First-principles data

* chalcopyrite cadmium germanium arsenide, substitutional bismuth impurity at the germanium site, site fraction 1/10: r²SCAN cell parameter a 6.007 Å, c 11.47 Å, average bond length at the dopant site (4 nearest neighbors) 2.762 Å, relative variation of the volume per atom 2.433 %
* C15Nb14ScTa15 (space group P31m, trigonal): r²SCAN cell parameter a 5.411 Å, c 24.87 Å
* NbO4V (space group Cmm2, orthorhombic): PBEsol cell parameter a 6.569 Å, b-axis length 6.660 Å, c 2.952 Å, density ρ 5.344 g/cm^3, mean nearest-neighbour distance 1.951 Å, separation of the closest pair of atoms 1.932 Å
* Cl6In2MnPb (space group R-3, rhombohedral): r²SCAN cell parameter a 7.630 Å, c 17.32 Å